Simulation summary

| compound | system | functional | remark | minimum E_seg with respect to an equivalent bulk MoSi2 site (negative if bound) [eV] |
|---|---|---|---|---|
| Ti substituting for Mo at the (112)[1-10] symmetric tilt grain boundary in C11b MoSi2 | 1.22 solute atoms per nm² | r2SCAN meta-GGA | not checked against measurements | -0.97 |